With GGA-PBEsol, we obtain for trigonal ScInN2 in P3m1 (+3.6% biaxial strain in the (0001) plane) an out-of-plane strain ε⊥ for the (0001) orientation of -13.61 %.